Computed values

According to harmonic transition-state theory on optB88-vdW//rev-vdW-DF2, Al(CH₃CH(CH₂)CH₃)2F* → Al(CH₃CH(CH₂)CH₃)2* + F* on the Al/Ni-terminated NiAl(110) surface (remark: the same calculation in rev-vdW-DF2 missed its lab check on barriers; no saddle was found on the path) has a 200 °C forward rate constant, log10(k/s⁻¹) of 7.4, a 300 °C forward rate constant, log10(k/s⁻¹) of 8.7, a 400 °C forward rate constant, log10(k/s⁻¹) of 9.6 and a log₁₀ of the surface reaction probability per collision from the gas phase at 300 °C of 0.0.

According to r2SCAN on r2SCAN+rVV10 geometries, a C atom (in C5H7CuO2; bonded to H and 2 C, and to Ru of the surface) of the adsorbed product of the step Cu(acac)2 → Cu(acac)* + acac* on uncovered (0001) face of ruthenium (areal coverage of 0.99 per square nanometer) (remark: the product may have lower forms) has a net Bader charge of the carbon atom in the ground state of -0.15 e, a Bader charge on core-ionised C, counting the hole's positive charge of -1.22 e and a core-hole-induced increase in the adsorbate's Bader electron count (overestimates CT) of 0.80.

At the HSE06 ΔSCF on r2SCAN+rVV10 geometries level, an N atom (bonded to 2 C and Hf; one of 2 alike) of intact adsorbed Hf(NMe2)4 on hydroxylated m-HfO₂(1̄11) slab with 2.3 singly coordinated and 2.3 bridge-bonded OH groups per nm² of surface (areal coverage of 0.76 per square nanometer) (remark: not checked against measurements; at best metastable, as a reacted form is lower) shows a N 1s core-level shift with respect to N bound to 2 C and Hf in gas-phase Hf(NMe2)4 of -0.36 eV.

According to harmonic transition-state theory on rev-vdW-DF2, *SiBr₃I → *SiBr₂I + *Br on t-WSi₂(112) (tetragonal phase, Si-terminated) (remark: this method missed its lab check on barriers; an adsorbate has partly split; the barrier may be far too high, as the path may not begin at the reactant's lowest pose; the saddle is mainly another motion than the bond's breaking) has a 200 °C forward rate constant, log10(k/s⁻¹) of 5.1, a 300 °C forward rate constant, log10(k/s⁻¹) of 6.3 and a 400 °C forward rate constant, log10(k/s⁻¹) of 7.3.

According to scalar-relativistic MP2, an isolated neutral Fe–As atom pair (lowest electronic state found, relative to the separated-atom limit) (remark: not checked against measurements) has an energy relative to the separated atoms at R = 0.9 Å of 166.8 eV, an energy relative to the separated atoms at R = 1.1 Å of 61.37 eV, an energy relative to the separated atoms at R = 1.2 Å of 37.74 eV, an energy relative to the separated atoms at R = 1.3 Å of 23.14 eV, an energy relative to the separated atoms at R = 1.4 Å of 13.30 eV and an energy relative to the separated atoms at R = 1.5 Å of 9.090 eV.

At the r2SCAN-D4//ωB97X-D3(BJ) level, the gas-phase dissociative electron attachment e⁻ + CFBrI2 → CFI2 + Br⁻ (remark: not checked against measurements) shows a thermochemical threshold at 0 K of -1.02 eV.

According to detailed balance with unit sticking on r2SCAN+rVV10//rev-vdW-DF2, RhH(PF₃)₄ adsorbed at the Si-terminated (011) face of MnP-structured RhSi, with axes b < a < c (remark: the same calculation in rev-vdW-DF2 missed its lab check on binding energies) has a desorption rate constant at 200 °C, log10(k/s⁻¹) of 9.6, a desorption rate constant at 300 °C, log10(k/s⁻¹) of 10.9 and a desorption rate constant at 400 °C, log10(k/s⁻¹) of 11.8.

At the PBEsol level, rock salt AlN with Dy on 16.7% of the cation sites (stress-free, one quasi-random Al40Dy8N48 cell) (remark: the same calculation in r2SCAN+rVV10 missed its lab check) shows an energy relative to the wurtzite-type (B4) structure of 289.9 meV per formula unit.

At the ωB97M-V//ωB97X-D3(BJ) level, the gas-phase dissociation MoCl3(PMe3)2⁻ → MoCl2(PMe3)2⁻ + Cl (remark: not checked against measurements; a ground state's spin is unsure) shows a fragmentation energy at 0 K of 4.77 eV.

At the ωB97M-V//ωB97X-D3(BJ) level, ion-pair production in the gas phase (e + IrO₂Cl₂ → IrOCl₂⁺ + O⁻ + e) (remark: not checked against measurements) shows a thermochemical threshold at 0 K of 11.24 eV.

At the r2SCAN+rVV10 level, SF4 adsorbed on Si(100)-(2×1), with one Cl on each dimer atom (coverage 0.85 per nm², reacted: split into SF2 (unbound) and 2 × F (on Si), 2 S-F bonds opened) (remark: not checked against measurements; other products may be lower) shows an adsorption energy of the reacted state relative to the gas-phase molecule (negative if exothermic) of -2.54 eV.

According to optB88-vdW//rev-vdW-DF2, IrH(PF3)2 adsorbed on Si-terminated IrSi(011) (axes b < a < c) (remark: the same calculation in rev-vdW-DF2 missed its lab check) has a formation energy taking Ir(s), HF(g), PH₃(g) and H₂(g) as the reference states of -6.07 eV.

According to r2SCAN, an O atom (bonded to 1 In, 1 Ga and 1 Zn; 3.76 Å from the defect) at interstitial H (charge +1; as a hydroxyl; nearest metals Ga at 2.5 Å, Zn at 2.7 Å, In at 2.9 Å, Ga at 3.0 Å and In at 3.0 Å) in low-density a-InGaZnO₄ model with ρ = 5.24 g·cm⁻³ (remark: not checked against measurements; a learned potential made the glass; without the cell's charged background, about 0.2 eV higher per unit of positive charge; with the core hole its sign may differ) has an O 1s binding energy shift without final-state effects, relative to the O average in the defect-free film of 0.04 eV and an initial-state O 1s core-level shift (CLS) from the same atom's binding energy in the pristine structure of 0.02 eV.

At the ωB97M-V//ωB97X-D3(BJ) level, gaseous CF3OCF3 (name: bis(trifluoromethyl) ether) shows a vertical IP of 14.10 eV and a first adiabatic ionization energy of 12.93 eV.

At the PBE0-D3(BJ)//ωB97X-D3(BJ) level, the reactant complex of the gas-phase reaction Mo(MeCp)(CO)(NO) + SiH3OH → MoH(OSiH3)(MeCp)(CO)(NO) (singlet; second reactant: a molecular model of a lone silanol, in its smallest model; surface modeled: silica) (remark: not checked against measurements) shows an enthalpy at 298 K with respect to the infinitely separated reactants of -165.3 kJ mol⁻¹.

At the PBE0-D3(BJ)/SMD//B3LYP-D4 level, the aqueous cleavage of the Si-N bond of Si(NHSiH3)(NH2)2-NHSiH3 (a cluster model of silicon nitride) by acid hydrolysis with H3O⁺ (3 further explicit waters, etchant at 1 mol/L, associative path) (remark: this method missed its lab check) shows a free energy of the pre-reaction complex with respect to the isolated reactants at 25 °C of -19.1 kJ mol⁻¹, a ΔG of TS1 for Si-O bond formation at 25 °C with respect to the separate reactants of 2.7 kJ mol⁻¹, a Gibbs free energy of the first intermediate (adduct) relative to the separated reactants at 25 °C of -12.4 kJ mol⁻¹, a Gibbs free energy of TS2 (3 H transfers) relative to the separated reactants at 25 °C of -1.5 kJ mol⁻¹, a Gibbs free energy of the second intermediate (adduct) relative to the separated reactants at 25 °C of -61.4 kJ mol⁻¹ and a Gibbs free energy of the third intermediate (adduct) relative to the separated reactants at 25 °C of -1.2 kJ mol⁻¹.

According to CCSD(T)//ωB97X-D3(BJ), the gas-phase protolysis IrCp(CO)2 + CH3OH → Ir(CH3O)(CO)2 + CpH (remark: the same calculation in ωB97M-V missed its lab check on transition metals' reaction enthalpies) has a ΔHr(T = 298 K) of 162.2 kJ mol⁻¹.

At the LAK + Boltzmann transport with a constant mean free path level, CsCu₄Se₃ (P4/mmm) (r2SCAN lattice parameters and atomic positions) (remark: the same calculation in r2SCAN missed its lab check; so anisotropic that a polycrystal's value can lie far from the mean) shows a Hall carrier concentration nH at 295 K (from the magnitude of the mean RH) of 0.587 ×10²² cm⁻³ and a Hall mobility per nm of mean free path at 295 K of 3.20 cm² V⁻¹ s⁻¹.

At the r2SCAN ΔSCF on r2SCAN+rVV10 geometries level, a Cl atom (bonded to Si; one of 2 alike) of intact adsorbed SiHCl3 on clean α-Al₂O₃(0001) surface (areal coverage of 0.73 per square nanometer) (remark: its lab check passed, but had no case like this; at best metastable, as a reacted form is lower; a bond of the surface opens) shows a BE(Cl 2p3/2) relative to E_vac of the surface prior to adsorption (single-line experimental calibration) of 205.08 eV.

According to RPBE, a single Ni adatom at an A step (with a square microfacet) of Co(0001) has a distance to the nearest Co atom at the step's foot of 2.38 Å, a Bader charge at the step's foot of -0.09 e and a magnitude of the Hirshfeld spin moment at the step's foot of 0.86 μB.

At the r2SCAN+rVV10 level, a single W adatom on Cu(100) (remark: functionals disagree on its spin) shows a d_min(adatom–Cu) at the saddle point of the lowest-energy hopping path of 2.41 Å, a hTS of the easiest hop (zero at the clean surface's outermost atom) of 1.89 Å, a QTAIM (Bader) charge at the saddle point of the lowest-barrier hop of 0.23 e and a magnitude of the adatom's Hirshfeld magnetic moment (spin only) at the easiest hop's transition state of 3.87 μB.

At the rev-vdW-DF2 level, the band of the C-H stretch of CH3 bonded to N (mixed with the antisymmetric C-H stretch of CH3 bonded to C; the higher in wavenumber of 2 such; 2 modes per cell) at the reacting site after the step N-H* + Hf(NEtMe)4 → N-Hf(NEtMe)3* + HNEtMe on α-cristobalite SiO₂(101) at a coverage of 4.9 NH₂ nm⁻² (simulation cell of 1.6 nm²) (remark: one of several forms of this termination; the product may have lower forms) shows a d_avg of the bonds involved in the stretching mode of 1.101 Å.

According to PW6B95-D3(BJ)//ωB97X-D3(BJ), the reactant-side complex (gas-phase protolysis, PtCl₂(CO)₂ + CH₃OH → Pt(CH₃O)Cl(CO)₂ + HCl) (singlet spin state) (remark: not checked against measurements) has an enthalpy at 298 K with respect to the infinitely separated reactants of -22.8 kJ mol⁻¹.

According to r2SCAN, an In atom (neighbours O at 2.07, 2.11, 2.13, 2.16 and 2.39 Å; H at 2.43 Å; nearest metal Zn at 2.99 Å; 2.43 Å from the defect) at interstitial H (charge 0; as H on metal; nearest metals Zn at 1.7 Å, In at 2.1 Å, In at 2.4 Å, In at 3.0 Å and In at 3.3 Å) in indium zinc oxide (amorphous, 1 In per 1 Zn) (remark: a learned potential made the glass; the structure isn't a minimum in HSE06; this method's Ga and In couplings were 30 to 70% too small in two measured radicals; the isotropic part lacks core polarization; this form is never the stable one in HSE06) has a Fermi contact term for ¹¹⁵In of -67.9 MHz, a ¹¹⁵In A-tensor principal value (smallest by absolute value) of -65.7 MHz, a ¹¹⁵In A-tensor principal value (middle by absolute value) of -67.1 MHz and a ¹¹⁵In hyperfine coupling tensor principal component (largest in magnitude) of -70.9 MHz.